Simulation summary

vdW-DF-cx predicts that Ge$_{2}$BiSbS$_{5}$ in #8 (remark: doubtful: it includes the strain energy of another functional's geometry) has a mixing enthalpy with respect to Cm Ge$_{2}$Sb$_{2}$S$_{5}$ and Cm Ge$_{2}$Bi$_{2}$S$_{5}$ of 4.256 meV atom⁻¹.